DFT (LDA) gives the layered Ruddlesden-Popper perovskite Ca$_{4}$Hf$_{3}$O$_{10}$ (fully optimized at 0 GPa) (remark: not checked against measurements; the Ruddlesden-Popper cell can't hold tilts that may lower it) an energy relative to 3 perovskite CaHfO3 + 1 rock-salt CaO of 328.0 meV per formula unit.